Mg2Ni3P [P63/mmc], (10-10) surface, 4.2 Å film
functional: DFT-r2SCAN
WF: 4.05 eV

TiNbSb (100) [I4mm], t_film = 8.8 Å
functional: DFT-PBEsol
WF: 3.80 eV

PbTe, (11-20) film, film thickness ~11 Å
functional: optB86b-vdW
WF: 4.42 eV

Co3Cu2Al2 (11-20) [R3m], t_film = 5.2 Å
functional: DFT-r2SCAN
WF: 4.35 eV

WAl (110) [Fd-3m], t_film = 8.8 Å
functional: mBEEF
WF: 4.80 eV

SrNiSiN (100) [P4/nmm], t_film = 5.6 Å
functional: v2-sregTM
WF: 3.26 eV

Ti3Zn2N [P4132], (001) surface, 5.1 Å film
functional: DFT (LDA)
WF: 3.78 eV

Zr2TaC2N (11-20) [P3m1], t_film = 6.5 Å
functional: r²SCAN+SOC
WF: 3.28 eV